Calculated properties

At the r2SCAN meta-GGA level, a (010)-oriented surface of AuAsTe (space group Cm) (6.0 Å slab) (remark: doubtful: it includes the strain energy of another functional's geometry) shows a surface energy of 0.36 J/m². At the r²SCAN+D4 level, a (001)-oriented surface of LiInSi₂O₆ pyroxene (5.1 Å slab) shows an electron affinity of 4.40 eV. At the MACE-MPA-0 (machine-learned potential) level, Mn2Fe2Co3 (space group Imm2) shows a volume of 11.0 Å³ per atom. At the SG4 level, Hf2TiPd2Ni2As4 (space group Pm) shows a volume of 16.0 Å³ per atom. At the r2SCAN meta-GGA level, Au₅Ag₄Al (space group P4/mmm) shows a density of states within about 0.2 eV of the Fermi level of 0.256 states/eV per atom. At the GGA-PBEsol level, the (010) surface of Mg5VO6 (space group C2/m) (4.5 Å film) shows a surface energy of 1.98 J/m². According to r2SCAN meta-GGA, Sc₃GaO (space group Pm-3m) has a density of states within about 0.4 eV of the Fermi level of 0.630 states/eV per atom. According to HSE06 hybrid DFT, the (100) surface of Sr2Cu2CoO2Se2 (space group I4/mmm) (7.8 Å film) (remark: doubtful) has a computed band gap of 1.13 eV. According to GGA-PBEsol, a (010)-oriented surface of Mn₂Rh₃Si (space group Cmmm) (6.3 Å slab) has a mean distance to the nearest neighbour of 2.504 Å, a distance between the film's outermost nuclei of 4.404 Å and a shortest distance between two atoms of 2.433 Å. At the r2SCAN meta-GGA level, Nb3Au (space group P4/mmm) shows a density of states within about 0.2 eV of the Fermi level of 0.894 states/eV per atom and a mean Fermi velocity of 3.907 10⁵ m/s. At the GGA-PBEsol level, Ag substituting for Zn in Au7Zn (space group Fm-3m) (1 in 4) shows a density of states within about 0.4 eV of the Fermi level of 0.304 states/eV per atom. At the HSEsol level, a titanium substitutional on scandium in a sheet of ScPS₄ (scandium thiophosphate) (1/6 substitution) shows an electron affinity of 4.22 eV.